Simulation summary

Task: estimate the transition-state theory on ωB97M-V//r2SCAN+rVV10 result for the reaction O-H* + SiH3(NSi2H6) → O-SiH3* + disilazane (first ligand exchange) on α-cristobalite SiO2(101) with 4.9 single silanols per nm² (1.63 nm² cell) (remark: r2SCAN+rVV10 missed its lab check on barriers).
Answer: common logarithm of the barrier-crossing frequency per free site, in s⁻¹, from the gas at 1 Torr and 100 °C -4.9, common logarithm of the barrier-crossing frequency per free site, in s⁻¹, from the gas at 1 Torr and 200 °C -3.9, common logarithm of the barrier-crossing frequency per free site, in s⁻¹, from the gas at 1 Torr and 300 °C -3.2, common logarithm of the barrier-crossing frequency per free site, in s⁻¹, from the gas at 1 Torr and 400 °C -2.8, log10(k/s⁻¹) from the adsorbed state at 100 °C 0.3 and log10(k/s⁻¹) from the adsorbed state at 200 °C 2.6

Task: estimate the transition-state theory on rev-vdW-DF2//r2SCAN+rVV10 result for the etch step (*Si)2SiCl2 + HCl(g) → (*Si)SiCl3 + *SiH (HCl breaking the Si-Si back bond; once the site has reacted with 1 HCl) on Si(111) whose top-layer Si atoms each carry one H (1.15 nm² cell) (remark: r2SCAN+rVV10 missed its lab check on barriers).
Answer: log10 of the gas-surface reaction rate per open site in s⁻¹ at 1 Torr and 25 °C, gas phase as the initial state -20.7, log10 of the gas-surface reaction rate per open site in s⁻¹ at 1 Torr and 250 °C, gas phase as the initial state -10.6, log10 of the gas-surface reaction rate per open site in s⁻¹ at 1 Torr and 600 °C, gas phase as the initial state -5.1, log10(k/s⁻¹) from the adsorbed state at 25 °C -14.6 and log10(k/s⁻¹) from the adsorbed state at 250 °C -3.3

Q: What does transition-state theory on HSE06-D3(BJ)//r2SCAN+rVV10 with a CCSD(T) cluster correction give for the reaction SbH3(g) → SbH2* + H* (dissociative adsorption) at the two atoms of one dimer (bare Ge and bare Ge) on otherwise H-terminated Si(001)-(2×1) (2.36 nm² cell) (remark: r2SCAN+rVV10 missed its lab check on barriers)?
A: The common logarithm of the barrier-crossing frequency per free site, in s⁻¹, from the gas at 1 Torr and 400 °C is 3.0, the common logarithm of the barrier-crossing frequency per free site, in s⁻¹, from the gas at 1 Torr and 600 °C is 2.8, the common logarithm of the barrier-crossing frequency per free site, in s⁻¹, from the gas at 1 Torr and 800 °C is 2.7, the common logarithm of the barrier-crossing frequency per free site, in s⁻¹, from the gas at 1 Torr and 1000 °C is 2.7, the log10(k/s⁻¹) from the adsorbed state at 400 °C is 7.6 and the log10(k/s⁻¹) from the adsorbed state at 600 °C is 8.6.